Computed values

When In3P2As (P-4m2) (P-4m2 configuration, 22% heteroatomic pairs) is calculated with HSE06, the formation enthalpy is -0.34 eV/atom. When TiRu2Pt (P4/mmm) is calculated with GGA-PBEsol, the formation enthalpy is -0.48 eV/atom. When TiWCo5Pt (Pmm2) is calculated with PET-OMat-S (machine-learned potential), the formation enthalpy is -0.26 eV/atom. We ran HSE06 on ZrPdGe (Pnma) and found that its formation enthalpy is -1.08 eV/atom. In experiments on LaC2 (I4/mmm), the formation enthalpy is -17 kcal/mol (298 K). We ran RPA@r²SCAN on lanthanum dicarbide (LaC2) (C2/m) (remark: doubtful: it includes the strain energy of another functional's geometry) and found that its formation enthalpy is -0.21 eV/atom. We ran GGA-PBEsol on Hf2VWNi2Si6 (Cm) and found that its formation enthalpy is -0.49 eV/atom. We ran PET-MAD-S 1.6 (machine-learned potential) on TiZnPt10P2 (I4/mmm) and found that its formation enthalpy is -0.61 eV/atom. When Ti5FeZn4 (P4/mmm) is calculated with GGA-PBEsol, the formation enthalpy is -0.25 eV/atom. We ran r²SCAN on Pd2GeO6 (C2/m) (remark: doubtful: it includes the strain energy of another functional's geometry) and found that its formation enthalpy is -0.89 eV/atom. Experiment gives AgSbTe2 (Fm-3m) a formation enthalpy of -44.5 kJ/mol (298 K, EMF). When silver antimony telluride (AgSbTe2) (Cmmm) is calculated with HSE06, the formation enthalpy is -0.03 eV/atom. When Au2ZnGa3 (P42/mcm) is calculated with optB88-vdW (remark: doubtful: it includes the strain energy of another functional's geometry), the formation enthalpy is -0.12 eV/atom. When PbZnSeTe (P2/m) is calculated with SOGGA, the formation enthalpy is -0.29 eV/atom. We ran HSE06 on Ag2SiS2Se (Imm2) (remark: doubtful: it includes the strain energy of another functional's geometry) and found that its formation enthalpy is -0.40 eV/atom. When Ca2RuAgO6 (R3) is calculated with r²SCAN (remark: doubtful: it includes the strain energy of another functional's geometry), the formation enthalpy is -1.77 eV/atom. When CrGa3 (I4/mmm) is calculated with GGA-PBEsol (remark: not the ground state), the formation enthalpy is 0.03 eV/atom. We ran GGA-PBEsol on Ru3Cu2Co7 (P3m1) and found that its formation enthalpy is 0.15 eV/atom. We ran r²SCAN+rVV10 on MnPt3Se8 (C2/m) and found that its formation enthalpy is -0.49 eV/atom. When Cs2RbLaF6 (Fm-3m) is calculated with PET-MAD-S 1.6 (machine-learned potential), the formation enthalpy is -3.52 eV/atom. We ran r²SCAN on C14H14N4O6 (P-1) (remark: doubtful: it includes the strain energy of another functional's geometry) and found that its formation enthalpy is -0.41 eV/atom. When V3Mo3Ge2 (Pmm2) is calculated with GGA-PBEsol, the formation enthalpy is -0.36 eV/atom. We ran GGA-PBEsol on CaYSe2 (R-3m) and found that its formation enthalpy is -1.94 eV/atom. When V2Ru (I4/mmm) is calculated with HSE06, the formation enthalpy is -0.47 eV/atom. When PbOsF6 (R-3m) is calculated with SCAN+rVV10 (remark: doubtful: it includes the strain energy of another functional's geometry), the formation enthalpy is -2.04 eV/atom. When Hf4MgN2Se (P-6m2) is calculated with SevenNet-0 (machine-learned potential), the formation enthalpy is -1.20 eV/atom.